First-principles data

[r²SCAN] CsLaAu2As2 [P63/mmc]: bulk modulus = 49 GPa
[r²SCAN] tetragonal Ag5 Mg3 [P-4m2, No. 115]: bulk modulus = 78 GPa
[r²SCAN] hexagonal C5 Sb1 Ti6 [P63/mmc, No. 194]: bulk modulus = 209 GPa
[r2SCAN+U] rhombohedral K1 Mn2 O12 P3 [R-3c, No. 167]: bulk modulus = 127 GPa
[r²SCAN] cubic Ag1 Cu6 O8 [Fm-3m, No. 225]: bulk modulus = 143 GPa
[r2SCAN+rVV10] monoclinic Cs2 O21 Ta2 Y10 [P21/m, No. 11]: bulk modulus = 115 GPa
[r²SCAN] tetragonal Ca1 Ga2 Te4 [I-4, No. 82]: bulk modulus = 20 GPa
[r²SCAN] tetragonal Al1 Cu1 P4 Si2 [I-42m, No. 121]: bulk modulus = 103 GPa